Calculated properties

compound, symmetry, functional, result
orthorhombic Zr2CrCaN4, Cmcm, r2SCAN, mean Bader atomic volume of calcium 12.3 Å3; mean Bader atomic volume of chromium 8.8 Å3; mean Bader atomic volume of zirconium 11.5 Å3; mean Bader atomic volume of nitrogen 14.2 Å3
monoclinic Sc4SiSb, P21/m, r2SCAN, mean Bader atomic volume of scandium 14.3 Å3; mean Bader atomic volume of silicon 31.9 Å3; mean Bader atomic volume of antimony 39.1 Å3
orthorhombic Pt2ScGe, Cmcm, r2SCAN, mean Bader atomic volume of scandium 10.3 Å3; mean Bader atomic volume of platinum 21.3 Å3; mean Bader atomic volume of germanium 13.7 Å3
monoclinic HgKAsSe3, P21/m, r2SCAN+rVV10, mean Bader atomic volume of potassium 21.5 Å3; mean Bader atomic volume of mercury 23.8 Å3; mean Bader atomic volume of arsenic 18.5 Å3; mean Bader atomic volume of selenium 32.6 Å3